According to r²SCAN, Y4AgGa (space group P4/mmm) has a density of 5.472 g/cm³, a mean distance to the nearest neighbour of 3.111 Å, a lattice constant a of 3.546 Å, a lattice constant c of 12.87 Å and a mean distance from the Ga site to its 12 nearest neighbours of 3.244 Å.

According to BEEF-vdW, trigonal MgLaCo2P2 (space group P-3m1) has a formation energy of -0.76 eV/atom.

At the EAM (force field) level, tetragonal Ag8Al (space group I4/mmm) ((110) biaxial strain, ε = -1.5%) (remark: without LO-TO splitting) shows a highest zone-center phonon of 228 cm-1.

At the MACE-MPA-0 (machine-learned potential) level, In2GaN2As (space group P3m1) (+4.5% shear strain between [1-100] and [11-20]) shows a lowest optical phonon at the zone centre (negative if imaginary) of 55.83 cm⁻¹.

At the r2SCAN+rVV10 level, rhombohedral Pb2SnBr6 (space group R-3m) shows a lowest optical phonon at the zone centre (negative if imaginary) of 15.43 cm⁻¹.

According to GGA-PBEsol, orthorhombic In3B2As5 (space group Imm2) has a computed band gap of 0.00 eV.

According to PET-MAD-S 1.6 (machine-learned potential), Ga3Al4P6Sb (space group R3m) has a lowest optical phonon at the zone centre (negative if imaginary) of 37.24 cm⁻¹, a mean lattice thermal conductivity at 300 K of 28.21 W/(m K), a lattice thermal conductivity across the c axis at 300 K of 35.51 W/(m K), a lattice thermal conductivity along the c axis at 300 K of 13.62 W/(m K) and a mean lattice thermal conductivity at 300 K with a single isotope of each element of 28.76 W/(m K).

According to MACE-MPA-0 (machine-learned potential), tetragonal In3AuSb4 (space group I-42m) has a bulk modulus of 41 GPa.

According to optB88-vdW, orthorhombic Co4CuAgAl2 (space group Cmmm) has a magnetic moment of 0.49 μB/atom.

At the HSE level, orthorhombic HfSi2GeO8 (space group Cmm2) shows a volume of 9.3 Å³/atom.

According to PET-MAD-S 1.6+D3(BJ) (machine-learned potential), rhombohedral Bi2Sb2S3Te3 (space group R-3m) has an elastic constant C44 of 18.83 GPa and a Poisson's ratio (Hill average) of 0.265.

According to r²SCAN, orthorhombic Ca2CuNi2 (space group Immm) has an electron-phonon coupling constant λ of 0.194 and an electrons' mean free path at 300 K of 12.49 nm.